{"compound": "Al-Mo compound Al5Mo", "space_group": "R-3c, no. 167", "system": "after r2SCAN structural relaxation", "method": "LAK + Boltzmann transport with a constant mean free path", "remark": "not checked against measurements", "transverse orbital magnetoresistance Δρ/ρ (averaged over three axes, with field times mean free path at 100 T nm) [%]": 1.9, "transverse orbital magnetoresistance Δρ/ρ (averaged over three axes, with field times mean free path at 1000 T nm) [%]": 33, "longitudinal orbital magnetoresistance Δρ/ρ (averaged over three axes, with field times mean free path at 100 T nm) [%]": 0.84, "longitudinal orbital magnetoresistance Δρ/ρ (averaged over three axes, with field times mean free path at 1000 T nm) [%]": 18}